Computed values

ordered SnSe0.5S0.5Te, nanosheet / r2SCAN+D3(BJ) (remark: doubtful: it includes the strain energy of another functional's geometry) / ΔE_mix vs. isostructural 2D SnSeTe and 2D SnSTe: 2.019 meV atom⁻¹